crystal; symmetry; case; functional; remark; result
the gas-phase dissociative ionization e⁻ + P(vinyl)3 → P(vinyl)2 + C2H3⁺ + 2 e⁻; -; -; ωB97M-V//ωB97X-D3(BJ); not checked against measurements; thermochemical threshold at 0 K 11.60 eV
silicon; Fd-3m; C_i at the 90° Shockley partial, Burgers vector 1/6⟨112⟩, line along ⟨110⟩, glide plane (111), core structure: glide set, with the single-period reconstruction, one defect per 15.4 Å of line; DFT-r2SCAN; -; "nearest-neighbour distance of C in the bulk, charge state 0 1.73 Å; Lowdin charge of C, bulk defect in charge state 0 -1.02 e; relaxation volume Ω_rel in the bulk for charge state 0 7.9 Å3"
indium phosphide; -; indium monovacancy (V_In), q = -3, defect density 1×10²⁰ cm⁻³, without phonon-carrier scattering; HSE06 (partly with r²SCAN force constants) + T-matrix and Boltzmann transport; "the same calculation in r2SCAN missed its lab check on dopants that give free carriers; the defect's scattering is probably a little low; the change in the bonds probably reaches beyond the atoms calculated; from a small supercell, whose images affect the defect strongly; a lower structure may have been missed; this charge state may not be the stable one"; "k_L (T = 200 K) 21.9 W/m·K; k_L (T = 400 K) 13.7 W/m·K; k_L (T = 600 K) 10.3 W/m·K"
HfSiO4; I41/amd; interstitial H next to interstitial H, charge 0, C2 symmetry, local vibrational mode: the highest of 2, mainly a stretch of H-H; HSE06 at r²SCAN's lattice; -; ω_harm 4466 1/cm
gaseous MoO2ClBr; -; name: bromochlorodioxomolybdenum; binary-encounter-Bethe (BEB) theory on Hartree-Fock orbitals with an ωB97M-V threshold; "not checked against measurements; Hartree-Fock's electronic state may differ from DFT's"; "σ_ion (total, electron impact, 12 eV) 0.126 Å²; σ_ion (total, electron impact, 15 eV) 1.08 Å²; σ_ion (total, electron impact, 20 eV) 3.76 Å²; σ_ion (total, electron impact, 30 eV) 7.75 Å²; σ_ion (total, electron impact, 50 eV) 11.2 Å²; σ_ion (total, electron impact, 70 eV) 12.1 Å²"
the reaction CH2OH* → CHOH* + H* on Ru/Si-terminated CsCl-type RuSi(110); -; -; RPBE//rev-vdW-DF2; -; E_a from the adsorbed reactant 0.63 eV
Rh; Fm-3m; free-standing 1.35 nm thick (110) film, 10 atomic layers, 300 K, current along [1-10]; RPBE on rescaled r²SCAN geometries; "not checked against measurements; functionals differ widely on its moments"; "width-normalised ballistic conductance for a chemical potential shift of -0.2 eV 29.6 G₀/nm; width-normalised ballistic conductance for a chemical potential shift of -0.1 eV 30.2 G₀/nm; width-normalised ballistic conductance for a chemical potential shift of +0.1 eV 28.6 G₀/nm; width-normalised ballistic conductance for a chemical potential shift of +0.2 eV 30.9 G₀/nm"
model native oxide of W: a-WO3, 4.1 OH nm⁻²; -; "reaction Ru(PhEt)(Et-chd) → C16H21Ru* + H* (by C-H scission; Ru(PhEt)(Et-chd) = (1-ethyl-1,4-cyclohexadiene)(ethylbenzene)ruthenium), cell footprint 1.46 nm²"; rev-vdW-DF2//r²SCAN+rVV10; "r2SCAN+rVV10 missed its lab check on barriers; a lower path may exist; one patch of a glass that a learned potential made; the path was followed in a higher electronic state"; TS energy relative to separated reactants 0.31 eV
Cl-covered monoclinic HfO2(-111), 9.2 Cl atoms/nm²; -; reaction Hf(hfac)3* + Cl* → Hf vacancy + HfCl(hfac)3(g) at a top Hf atom (originally bonded to 4 O and 3 Cl), simulation cell with a 1.31 nm² cross-section parallel to the surface; ωB97M-V//r²SCAN+rVV10; "not checked against measurements; a state may be metastable; crowded by its periodic images; includes the strain of a crowded layer; may include a rearrangement of the surface"; etch product desorption energy 2.10 eV
β-Si3N4 (0001) facet functionalized with NH2 at 6.0/nm² and NH at 6.0/nm²; -; "I atom (in H7HfIN3Si; bonded to Si) of the adsorbed product of the step Hf-N-H* + SiH2I2 → Hf-N-SiH2I* + HI (earlier: HfCl4 binds at N-H and loses Cl as HCl, then NH3 replaces the grafted group's Cl with NH2, releasing HCl (three times)), θ = 0.67 nm⁻²"; r²SCAN ΔSCF on r²SCAN+rVV10 geometries; "not checked against measurements; the product may have lower forms"; "I 3d5/2 CLS vs. Si-bonded I in gas-phase SiH2I2 -2.69 eV; I 3d5/2 initial-state shift vs. Si-bound I in SiH2I2(g) -1.68 eV; I 3d5/2 core-level shift minus its initial-state part, relative to I bonded to Si in gas-phase SiH2I2 -1.01 eV"
intermediate of the gas-phase ligand exchange MoH2Cp2 + Al(CH3)3 → MoH2(CH3)Cp + Al(CH3)2Cp; -; total spin 0, having both the existing and the new bonds; ωB97X-D3(BJ); -; "r_Al–C (bond formed during the reaction) 2.18 Å; Mayer bond order of the Al–C bond formed in the reaction 0.76"
breaking of the Ge-O bond in a cluster model of SiGe oxide, GeF3-OSiH3, on reaction with HF in the aqueous phase; -; 3 additional explicit water molecules, 1 M etchant, associative mechanism; r²SCAN-D4/SMD//B3LYP-D4; this method missed its lab check; "G(reactant complex) − G(separated reactants) at 25 °C 32.1 kJ/mol; relative Gibbs energy of intermediate 1 (adduct, 25 °C, separated reactants = 0) -21.7 kJ/mol; ΔG(TS2, Ge–F formation + H transfer) vs. separated reactants at 25 °C -4.9 kJ/mol; ΔG(separated reactants → adduct Int2) at 25 °C -52.3 kJ/mol; G(INT3, adduct) − G(separated reactants) at 25 °C -59.1 kJ/mol; Gibbs free energy of the fourth intermediate (adduct) relative to the separated reactants at 25 °C -36.4 kJ/mol"
Zn/Si co-substituted wurtzite AlN with cation-site fractions of 8.33% Zn and 8.33% Si; -; (0001) thin film, in-plane biaxial strain 0%, one Al40Zn4Si4N48 quasirandom supercell, homogeneous ferroelectric switching along the path through the planar h-BN-like configuration; DFT-PBEsol; "the same calculation in r2SCAN+rVV10 missed its lab check; real films switch at far lower fields"; "homogeneous-switching coercive field from the path's steepest slope, forward 35.8 MV/cm; theoretical intrinsic coercivity from the steepest slope of the polarization-reversal path, backward 36.4 MV/cm"
gaseous CrO2Br; -; name: bromodioxochromium; PBE0-D3(BJ)//ωB97X-D3(BJ); "not checked against measurements; the double hybrid and the other functionals disagree; a ground state's spin is unsure"; first adiabatic ionization energy 10.49 eV
additional H atom in a-Ti35Al15N50; -; averaged over structural models; DFT-r2SCAN; "not checked against measurements; a learned potential made the glass"; zero-point correction to the solution energy at the most stable site (from H2 gas) 0.08 eV
Ti3B4; Immm; (110) top surface, current in that plane and perpendicular to [1-10], single crystal with fully diffuse surfaces; r²SCAN + a Boltzmann size-effect model; "not checked against measurements; its bulk resistivity comes from a calculation that missed its lab check"; "thin-film resistivity at 295 K and 5 nm thickness 44.8 micro-ohm cm; thin-film resistivity at 295 K and 10 nm thickness 32.3 micro-ohm cm; thin-film resistivity at 295 K and 20 nm thickness 25.6 micro-ohm cm"